Simulation summary

Q: What does harmonic transition-state theory on RPBE//rev-vdW-DF2 give for the reaction cyclo[CH(SiH2)CHCHCHCH]* → cyclo[CH(SiH)CHCHCHCH]* + H* on Co/Si-terminated CoSi2(110) (remark: the saddle has no imaginary mode on a rigid slab)?
A: The log10 of the rate constant of the forward reaction in s⁻¹ at 200 °C is 8.9, the log10 of the rate constant of the forward reaction in s⁻¹ at 300 °C is 9.6, the log10 of the rate constant of the forward reaction in s⁻¹ at 400 °C is 10.1 and the base-10 logarithm of the per-site reverse rate constant in s⁻¹ at 300 °C and unit coverages is 12.9.